First-principles data

HSE06 hybrid DFT gives In2Al2PAs3 (P-4m2) (+1% biaxial strain in the (110) plane) a theoretical band gap of 1.53 eV.